rhombohedral BaTeO₃ (barium tellurite) (#160) by optB86b-vdW → total magnetic moment per atom 0.00 μB per atom
trigonal AgHg₂Pt₃Se₆ (#164) by r2SCAN meta-GGA → total magnetic moment per atom 0.00 μB per atom
cubic NaCdBi (#216) by r2SCAN meta-GGA → total magnetic moment per atom 0.00 μB per atom
orthorhombic AcPdSn (#44) by r2SCAN meta-GGA → total magnetic moment per atom 0.00 μB per atom
orthorhombic PbReO₄Cl (#31) by r2SCAN+rVV10 → total magnetic moment per atom 0.00 μB per atom
monoclinic CsN₃ (cesium azide) (#12) by r2SCAN meta-GGA → total magnetic moment per atom 0.00 μB per atom
orthorhombic NaAuIn₂ (#63) by r2SCAN+rVV10 → total magnetic moment per atom 0.00 μB per atom
orthorhombic RbNa₂AgO₂ (#58) by r2SCAN meta-GGA → total magnetic moment per atom 0.00 μB per atom
monoclinic TeCl (#12) by r2SCAN+D4 → total magnetic moment per atom 0.00 μB per atom
K4WGeP4 (I222) by r2SCAN+rVV10 → total magnetic moment per atom 0.00 μB per atom
BaPdSb2 (Cmcm) by r2SCAN+rVV10 → total magnetic moment per atom 0.00 μB per atom
orthorhombic CsRbPtP₂ (#63) by r2SCAN+rVV10 → total magnetic moment per atom 0.00 μB per atom
trigonal CsNaAsH (#156) by r2SCAN+rVV10 → total magnetic moment per atom 0.00 μB per atom
Ra3Sn2Te2 (R-3m) by vdW-DF3-opt2 → total magnetic moment per atom 0.00 μB per atom
orthorhombic Cs₃GeI₃Br₂ (#38) by r2SCAN+rVV10 → total magnetic moment per atom 0.00 μB per atom
hexagonal Ta₃GaB₄ (#187) by r2SCAN meta-GGA → total magnetic moment per atom 0.00 μB per atom